Relaxed structures from a DFT study of interstitial Ti at the 90° Shockley partial in Si (Fd-3m)

They can include metastable forms and reference structures, such as a clean host or a free molecule. Learned potentials proposed many of the starting structures, and made any amorphous part.

The defect in the dipole's cell (Si576Ti, charge -1, net moment 0.9 μB), relaxed in r2SCAN:
577
Lattice="18.8433 -18.9121 -0.0004 21.0148 18.9121 -0.0003 0 0 15.3992" pbc="T T T"
Si 16.447 -12.999 0.035
Si 23.081 -12.988 0.043
Si 18.663 -12.206 0.033
Si 25.254 -12.151 0.04
Si 11.929 -9.84 0.023
Si 7.479 -6.653 0.045
Si 9.709 -5.787 0.042
Si 31.892 -3.198 0.048
Si 30.641 3.509 0.019
Si 30.706 5.89 0.024
Si 32.959 6.675 0.033
Si 26.253 9.067 0.003
Si 28.493 9.861 0.026
Si 15.183 12.144 0.022
Si 21.759 12.211 0.03
Si 17.352 12.988 0.028
Si 23.973 13.002 0.041
Si 21.003 -16.151 0.09
Si 16.542 -15.358 0.069
Si 9.702 -3.371 0.064
Si 5.072 -2.746 0.1
Si 35.345 2.735 0.073
Si 8.647 2.898 0.128
Si 4.337 3.571 0.096
Si 17.257 15.339 0.07
Si 23.876 15.361 0.079
Si 19.429 16.156 0.078
Si 31.631 -0.959 0.16
Si 4.74 -0.39 0.25
Si 37.952 -0.399 0.153
Si 2.482 0.404 0.175
Si 35.691 0.385 0.193
Si 9.095 0.62 0.528
Si 11.364 0.625 1.426
Si 15.748 -0.402 1.7
Si 29.03 -0.433 1.74
Si 13.154 -3.478 1.825
Si 19.899 -3.548 1.841
Si 26.479 -3.547 1.846
Si 28.685 -2.773 1.834
Si 15.452 -2.746 1.825
Si 22.132 -2.735 1.84
Si 22.38 -0.384 1.795
Si 18.006 0.387 1.77
Si 24.623 0.42 1.778
Si 18.288 2.734 1.825
Si 11.777 2.908 1.786
Si 20.52 3.548 1.844
Si 13.993 3.591 1.808
Si 14.054 5.93 1.847
Si 15.282 -9.855 1.923
Si 21.947 -9.839 1.921
Si 28.518 -9.796 1.873
Si 17.515 -9.066 1.916
Si 24.144 -9.024 1.915
Si 30.732 -6.785 1.872
Si 17.554 -6.702 1.879
Si 24.172 -6.676 1.882
Si 13.086 -5.857 1.877
Si 19.786 -5.906 1.875
Si 26.38 -5.893 1.866
Si 24.935 2.764 1.86
Si 27.211 3.537 1.911
Si 20.633 5.905 1.875
Si 27.311 5.902 1.911
Si 16.265 6.687 1.869
Si 22.862 6.705 1.888
Si 9.685 6.8 1.865
Si 16.289 9.029 1.905
Si 22.901 9.066 1.919
Si 11.901 9.809 1.87
Si 18.482 9.845 1.915
Si 25.13 9.856 1.932
Si 17.684 -16.148 2.001
Si 19.883 -15.35 2.005
Si 13.064 -13.048 1.964
Si 19.782 -12.994 1.964
Si 15.297 -12.231 1.953
Si 21.981 -12.195 1.961
Si 10.813 -9.024 1.953
Si 10.83 -6.62 1.955
Si 32.932 -6.039 1.971
Si 6.324 -5.884 1.975
Si 6.253 -3.511 2.011
Si 34.999 -2.759 1.996
Si 8.473 -2.647 2.025
Si 31.865 2.605 1.968
Si 5.438 2.77 2.03
Si 34.12 3.48 1.963
Si 7.566 3.663 2.04
Si 7.506 5.995 1.97
Si 29.574 6.642 1.969
Si 29.607 9.044 1.954
Si 18.447 12.199 1.95
Si 25.111 12.224 1.961
Si 20.644 13 1.96
Si 20.541 15.355 1.997
Si 22.736 16.153 2.01
Si 32.905 -3.719 2.06
Si 1.41 -0.4 2.091
Si 34.519 -0.42 2.083
Si 39.013 0.405 2.074
Si 32.131 0.239 2.189
Si 5.811 0.424 2.197
Si 8.091 -0.309 2.386
Si 12.381 -0.307 3.424
Si 14.674 0.4 3.601
Si 27.879 0.35 3.603
Si 12.032 -2.649 3.742
Si 19.074 -0.408 3.707
Si 25.644 -0.387 3.706
Si 21.318 0.41 3.729
Si 15 2.744 3.726
Si 10.773 3.757 3.737
Si 18.63 -9.85 3.845
Si 25.222 -9.821 3.844
Si 14.162 -9.057 3.843
Si 20.845 -9.053 3.841
Si 27.419 -9.046 3.801
Si 14.197 -6.676 3.806
Si 20.878 -6.695 3.806
Si 27.419 -6.726 3.79
Si 29.636 -6.047 3.786
Si 16.449 -5.909 3.799
Si 23.09 -5.887 3.802
Si 29.633 -3.742 3.754
Si 16.553 -3.547 3.757
Si 23.195 -3.533 3.77
Si 18.812 -2.758 3.763
Si 25.412 -2.739 3.757
Si 28.333 2.671 3.806
Si 21.596 2.759 3.773
Si 17.225 3.525 3.753
Si 23.846 3.56 3.789
Si 17.33 5.88 3.789
Si 23.963 5.92 3.814
Si 10.778 6.063 3.778
Si 12.998 6.737 3.777
Si 19.542 6.692 3.804
Si 26.21 6.705 3.84
Si 13 9.058 3.798
Si 19.577 9.05 3.835
Si 15.207 9.805 3.839
Si 21.79 9.85 3.847
Si 21.004 -16.152 3.937
Si 16.523 -15.363 3.909
Si 16.441 -13.002 3.883
Si 23.08 -12.99 3.892
Si 18.659 -12.21 3.881
Si 25.252 -12.155 3.889
Si 11.924 -9.859 3.873
Si 7.48 -6.651 3.896
Si 9.71 -5.786 3.893
Si 9.704 -3.371 3.914
Si 31.764 -2.894 3.943
Si 5.075 -2.746 3.948
Si 35.315 2.739 3.91
Si 30.679 3.348 3.896
Si 4.337 3.57 3.944
Si 30.706 5.776 3.882
Si 32.934 6.651 3.886
Si 26.251 9.077 3.86
Si 28.493 9.864 3.881
Si 15.184 12.132 3.887
Si 21.76 12.21 3.879
Si 17.345 12.996 3.876
Si 23.974 13.002 3.891
Si 17.248 15.352 3.918
Si 23.879 15.36 3.927
Si 19.423 16.159 3.924
Si 37.905 -0.4 3.98
Si 2.489 0.405 4.017
Si 35.616 0.379 4.006
Si 8.646 2.899 3.978
Si 4.745 -0.39 4.096
Si 31.237 -0.616 4.26
Si 9.095 0.621 4.378
Si 11.363 0.625 5.276
Si 29.016 -0.598 5.369
Si 15.747 -0.403 5.554
Si 18.008 0.385 5.628
Si 24.616 0.418 5.644
Si 11.776 2.908 5.637
Si 28.518 -9.793 5.724
Si 30.733 -6.782 5.72
Si 17.556 -6.698 5.729
Si 24.16 -6.69 5.731
Si 13.086 -5.859 5.728
Si 19.788 -5.904 5.727
Si 26.365 -5.919 5.713
Si 26.425 -3.58 5.688
Si 13.154 -3.479 5.675
Si 19.899 -3.546 5.694
Si 28.64 -2.893 5.667
Si 15.453 -2.748 5.677
Si 22.132 -2.735 5.695
Si 22.377 -0.384 5.661
Si 18.287 2.732 5.678
Si 24.949 2.761 5.708
Si 20.516 3.547 5.7
Si 27.241 3.51 5.728
Si 13.991 3.591 5.659
Si 14.052 5.931 5.699
Si 20.632 5.905 5.727
Si 16.265 6.681 5.719
Si 22.861 6.705 5.742
Si 9.685 6.802 5.715
Si 11.902 9.813 5.722
Si 17.679 -16.147 5.841
Si 19.879 -15.352 5.849
Si 13.081 -13.027 5.814
Si 19.779 -12.996 5.811
Si 15.308 -12.217 5.803
Si 21.978 -12.199 5.81
Si 15.289 -9.846 5.773
Si 21.942 -9.844 5.771
Si 17.52 -9.06 5.766
Si 10.812 -9.029 5.801
Si 24.138 -9.034 5.765
Si 10.83 -6.624 5.805
Si 32.918 -5.99 5.796
Si 6.324 -5.882 5.826
Si 32.861 -3.656 5.849
Si 31.938 2.644 5.841
Si 34.16 3.512 5.836
Si 27.323 5.881 5.756
Si 7.505 5.996 5.82
Si 29.588 6.623 5.801
Si 16.292 9.02 5.754
Si 29.61 9.029 5.801
Si 22.901 9.067 5.77
Si 18.482 9.845 5.761
Si 25.128 9.862 5.787
Si 18.449 12.201 5.794
Si 25.11 12.229 5.813
Si 20.645 13.001 5.806
Si 20.545 15.357 5.84
Si 6.254 -3.51 5.861
Si 34.991 -2.765 5.85
Si 8.474 -2.647 5.874
Si 1.407 -0.399 5.921
Si 39.008 0.406 5.892
Si 5.436 2.771 5.88
Si 7.565 3.664 5.89
Si 22.739 16.154 5.854
Si 34.599 -0.42 5.98
Si 5.811 0.425 6.045
Si 32.303 0.296 6.113
Si 8.09 -0.309 6.236
Si 12.377 -0.308 7.273
Si 28.051 0.309 7.393
Si 25.751 -0.387 7.514
Si 14.67 0.4 7.452
Si 27.422 -6.722 7.642
Si 29.641 -6.044 7.639
Si 29.648 -3.739 7.612
Si 16.556 -3.545 7.61
Si 23.205 -3.525 7.624
Si 18.817 -2.756 7.618
Si 12.03 -2.651 7.591
Si 25.426 -2.731 7.611
Si 19.081 -0.407 7.568
Si 21.33 0.408 7.594
Si 14.998 2.743 7.577
Si 28.384 2.661 7.623
Si 21.603 2.758 7.623
Si 17.222 3.524 7.604
Si 23.858 3.556 7.636
Si 10.773 3.759 7.587
Si 17.33 5.876 7.638
Si 10.778 6.065 7.629
Si 12.997 6.743 7.629
Si 16.453 -12.991 7.733
Si 23.079 -12.99 7.742
Si 18.667 -12.202 7.732
Si 25.252 -12.154 7.739
Si 11.929 -9.853 7.724
Si 18.636 -9.843 7.696
Si 25.223 -9.82 7.695
Si 14.167 -9.052 7.694
Si 20.851 -9.047 7.692
Si 27.42 -9.043 7.653
Si 7.48 -6.655 7.745
Si 14.199 -6.672 7.658
Si 20.884 -6.689 7.657
Si 16.452 -5.907 7.65
Si 23.098 -5.882 7.654
Si 9.709 -5.789 7.742
Si 30.718 3.376 7.739
Si 30.715 5.791 7.733
Si 23.967 5.917 7.664
Si 19.54 6.694 7.653
Si 26.217 6.694 7.68
Si 32.944 6.661 7.735
Si 12.998 9.066 7.651
Si 19.577 9.052 7.683
Si 26.254 9.07 7.706
Si 15.205 9.815 7.673
Si 21.789 9.852 7.696
Si 28.496 9.858 7.726
Si 15.18 12.145 7.704
Si 21.761 12.211 7.726
Si 17.35 12.991 7.721
Si 23.973 13.006 7.741
Si 20.997 -16.151 7.785
Si 16.55 -15.35 7.764
Si 9.702 -3.372 7.764
Si 31.787 -2.899 7.787
Si 5.074 -2.744 7.796
Si 37.968 -0.395 7.827
Si 35.356 2.753 7.766
Si 8.646 2.9 7.828
Si 4.332 3.569 7.793
Si 17.261 15.343 7.758
Si 23.879 15.364 7.775
Si 19.433 16.158 7.768
Si 4.74 -0.388 7.94
Si 2.482 0.405 7.857
Si 35.722 0.401 7.854
Si 31.327 -0.617 8.122
Si 9.092 0.621 8.228
Si 11.361 0.625 9.126
Si 29.109 -0.583 9.257
Si 15.745 -0.403 9.404
Si 26.452 -3.562 9.542
Si 13.153 -3.479 9.525
Si 19.911 -3.541 9.548
Si 28.671 -2.871 9.525
Si 15.452 -2.747 9.527
Si 22.442 -0.383 9.505
Si 18.002 0.386 9.478
Si 24.717 0.405 9.481
Si 18.286 2.734 9.528
Si 24.972 2.755 9.549
Si 11.775 2.908 9.486
Si 20.517 3.549 9.546
Si 13.99 3.592 9.509
Si 14.052 5.932 9.548
Si 15.294 -9.841 9.623
Si 21.948 -9.839 9.622
Si 28.519 -9.79 9.576
Si 17.525 -9.055 9.617
Si 24.144 -9.027 9.616
Si 30.733 -6.766 9.581
Si 17.562 -6.693 9.581
Si 24.17 -6.681 9.583
Si 32.934 -6.016 9.63
Si 13.086 -5.858 9.578
Si 19.796 -5.899 9.579
Si 26.377 -5.904 9.566
Si 22.149 -2.73 9.551
Si 27.265 3.496 9.55
Si 20.631 5.907 9.576
Si 27.334 5.872 9.593
Si 29.593 6.629 9.648
Si 16.264 6.683 9.563
Si 22.861 6.706 9.589
Si 9.685 6.804 9.566
Si 16.292 9.022 9.59
Si 22.9 9.068 9.619
Si 11.9 9.825 9.577
Si 18.483 9.844 9.61
Si 25.129 9.858 9.632
Si 18.452 12.198 9.64
Si 17.686 -16.143 9.701
Si 19.884 -15.348 9.706
Si 13.092 -13.019 9.662
Si 19.784 -12.992 9.663
Si 15.317 -12.211 9.654
Si 21.982 -12.194 9.661
Si 10.814 -9.027 9.651
Si 10.83 -6.623 9.655
Si 6.322 -5.882 9.673
Si 32.898 -3.695 9.669
Si 6.25 -3.509 9.71
Si 35.014 -2.773 9.686
Si 8.471 -2.646 9.724
Si 39.038 0.412 9.75
Si 31.97 2.644 9.674
Si 5.434 2.772 9.73
Si 34.179 3.522 9.683
Si 7.564 3.665 9.739
Si 7.505 5.998 9.671
Si 29.611 9.033 9.651
Si 25.11 12.227 9.662
Si 20.647 13 9.654
Si 20.55 15.356 9.687
Si 22.743 16.155 9.705
Si 1.425 -0.396 9.778
Si 34.694 -0.418 9.793
Si 32.444 0.311 9.899
Si 5.804 0.424 9.895
Si 8.085 -0.309 10.085
Si 12.376 -0.307 11.123
Si 28.158 0.322 11.329
Si 14.668 0.4 11.3
Si 12.029 -2.649 11.441
Si 19.09 -0.407 11.405
Si 25.83 -0.378 11.391
Si 21.343 0.407 11.421
Si 14.998 2.744 11.425
Si 10.772 3.757 11.437
Si 18.639 -9.841 11.547
Si 25.228 -9.813 11.546
Si 14.167 -9.052 11.544
Si 20.855 -9.043 11.542
Si 27.425 -9.032 11.504
Si 14.2 -6.672 11.507
Si 20.892 -6.685 11.509
Si 27.432 -6.708 11.495
Si 29.643 -6.003 11.5
Si 16.452 -5.906 11.5
Si 23.108 -5.872 11.506
Si 29.668 -3.687 11.487
Si 16.556 -3.545 11.459
Si 23.229 -3.516 11.478
Si 18.816 -2.756 11.465
Si 25.458 -2.717 11.471
Si 28.387 2.673 11.464
Si 21.607 2.758 11.465
Si 17.222 3.53 11.454
Si 23.861 3.553 11.471
Si 17.328 5.885 11.488
Si 23.968 5.915 11.508
Si 10.777 6.063 11.478
Si 12.996 6.741 11.478
Si 19.54 6.695 11.503
Si 26.219 6.687 11.519
Si 12.999 9.064 11.499
Si 19.575 9.053 11.533
Si 15.212 9.796 11.518
Si 21.788 9.853 11.546
Si 15.196 12.119 11.539
Si 21.004 -16.149 11.638
Si 16.542 -15.352 11.624
Si 16.454 -12.992 11.585
Si 23.082 -12.986 11.593
Si 18.669 -12.201 11.583
Si 25.255 -12.149 11.59
Si 11.93 -9.852 11.573
Si 7.478 -6.65 11.593
Si 9.708 -5.786 11.591
Si 9.701 -3.37 11.613
Si 31.844 -2.929 11.591
Si 5.073 -2.745 11.648
Si 35.341 2.749 11.626
Si 30.715 3.368 11.565
Si 4.338 3.572 11.645
Si 30.723 5.79 11.575
Si 32.947 6.662 11.582
Si 26.254 9.066 11.552
Si 28.492 9.866 11.571
Si 21.759 12.212 11.578
Si 17.356 12.986 11.57
Si 23.972 13.004 11.591
Si 17.271 15.34 11.603
Si 23.876 15.363 11.628
Si 19.441 16.157 11.617
Si 37.989 -0.394 11.68
Si 2.483 0.406 11.72
Si 35.75 0.402 11.7
Si 8.644 2.899 11.677
Si 31.438 -0.642 11.803
Si 4.74 -0.389 11.797
Si 9.089 0.621 12.078
Si 11.359 0.625 12.976
Si 15.748 -0.402 13.248
Si 29.38 -0.4 13.226
Si 22.418 -0.383 13.345
Si 18.007 0.389 13.318
Si 24.684 0.408 13.303
Si 11.775 2.907 13.336
Si 28.519 -9.792 13.424
Si 30.733 -6.769 13.426
Si 17.558 -6.697 13.429
Si 24.191 -6.659 13.433
Si 13.086 -5.857 13.427
Si 19.791 -5.903 13.427
Si 26.403 -5.865 13.417
Si 13.153 -3.477 13.374
Si 19.906 -3.545 13.393
Si 26.526 -3.509 13.396
Si 15.451 -2.746 13.375
Si 22.142 -2.731 13.392
Si 28.745 -2.715 13.396
Si 18.289 2.736 13.375
Si 24.954 2.755 13.394
Si 20.521 3.549 13.392
Si 27.239 3.497 13.378
Si 13.991 3.591 13.358
Si 14.053 5.93 13.397
Si 20.633 5.907 13.424
Si 27.322 5.874 13.444
Si 16.263 6.689 13.418
Si 22.863 6.705 13.435
Si 9.685 6.802 13.415
Si 11.9 9.822 13.424
Si 13.079 -13.037 13.511
Si 19.786 -12.99 13.514
Si 15.308 -12.223 13.504
Si 21.985 -12.188 13.512
Si 15.288 -9.849 13.473
Si 21.955 -9.83 13.472
Si 17.52 -9.061 13.466
Si 10.814 -9.022 13.497
Si 24.154 -9.011 13.466
Si 10.83 -6.62 13.504
Si 32.951 -6.061 13.467
Si 6.322 -5.882 13.525
Si 32.945 -3.752 13.463
Si 35.033 -2.774 13.537
Si 31.903 2.605 13.514
Si 7.506 5.997 13.521
Si 29.577 6.644 13.471
Si 16.288 9.031 13.451
Si 29.608 9.047 13.495
Si 22.9 9.067 13.467
Si 18.482 9.845 13.462
Si 25.13 9.856 13.48
Si 18.449 12.198 13.496
Si 25.11 12.225 13.511
Si 20.645 13.001 13.508
Si 20.543 15.356 13.545
Si 17.69 -16.145 13.552
Si 19.888 -15.347 13.555
Si 6.251 -3.51 13.562
Si 8.472 -2.647 13.575
Si 1.415 -0.398 13.639
Si 34.717 -0.415 13.641
Si 32.457 0.273 13.647
Si 39.023 0.408 13.621
Si 5.436 2.771 13.581
Si 34.143 3.493 13.556
Si 7.565 3.664 13.59
Si 22.738 16.154 13.56
Si 5.806 0.424 13.748
Si 8.086 -0.309 13.937
Si 12.379 -0.308 14.971
Si 14.673 0.401 15.148
Si 25.687 -0.401 15.247
Si 27.921 0.356 15.23
Si 27.425 -6.717 15.343
Si 29.636 -6.02 15.346
Si 16.451 -5.906 15.348
Si 29.642 -3.701 15.326
Si 16.554 -3.545 15.306
Si 23.209 -3.528 15.32
Si 18.813 -2.756 15.311
Si 25.44 -2.748 15.312
Si 12.03 -2.649 15.29
Si 19.08 -0.406 15.251
Si 21.326 0.41 15.264
Si 15.001 2.744 15.274
Si 21.605 2.759 15.315
Si 17.224 3.529 15.302
Si 23.858 3.557 15.324
Si 10.774 3.758 15.287
Si 17.329 5.884 15.339
Si 10.779 6.063 15.327
Si 12.999 6.739 15.326
Si 13.001 9.06 15.346
Si 18.634 -9.847 15.396
Si 25.226 -9.815 15.394
Si 14.168 -9.049 15.393
Si 20.85 -9.049 15.391
Si 27.422 -9.039 15.352
Si 14.199 -6.67 15.356
Si 20.885 -6.691 15.355
Si 23.099 -5.881 15.352
Ti 30.4 0.978 15.388
Si 28.263 2.75 15.365
Si 23.966 5.917 15.358
Si 19.542 6.694 15.352
Si 26.214 6.691 15.372
Si 19.576 9.052 15.385
Si 15.207 9.814 15.383
Si 21.789 9.851 15.396
